evGW0 run on fresnoite (TiBa2Si2O8) finished: calculated energy gap = 7.4 eV
DFT (r2SCAN) run on AlLu3O6 [No. 146] finished: D_calc = 8.93 g/cc, energy above the lowest-energy combination of other phases = 120 meV atom⁻¹, cohesive energy (E_coh) = 6.98 eV per atom
DFT-PBE run on Eu3(PO4)2 [R-3m] finished: volume = 13 Å3/atom
hybrid DFT (HSE06) run on ThBiBaCsO6 [No. 216] finished: calculated minimum vertical gap between the valence and conduction bands = 3.38 eV
DFT (r2SCAN) run on Fe2PbBaO5 [No. 5] finished: maximum local magnetic moment = 3.49 μB, magnetization = 0.00 T, energy change from FM to the most stable non-FM ordering = -355 meV per magnetic atom
hybrid DFT (HSE06) run on Pb4TlCs3 [No. 59] finished: calculated energy gap = 0.8 eV
hybrid DFT (HSE06) run on RbIO3 [No. 160] finished: formation energy per atom = -0.9 eV per atom
r2SCAN+rVV10 run on InLuTe2 [No. 166] finished: volume = 32 Å3/atom